HSE gives N on O's site near the interface of amorphous SiO2 on amorphous InGaZnO4 (0.3 Å into the amorphous SiO2 from interface 1, at a site bonded to 1 In + 1 Si + 1 Zn) (remark: one site in one model; a metastable level; includes a wider rearrangement of the stack; this method missed its lab check; includes rebonding) an optical (vertical) transition level ε_opt(0→+1) with respect to the valence band maximum of amorphous InGaZnO4 of -0.05 eV, a relaxation energy after the vertical transition from charge 0 to +1 of 2.15 eV and a mass-weighted displacement ΔQ between charge states +1 and 0 of 17.0 amu^½ Å.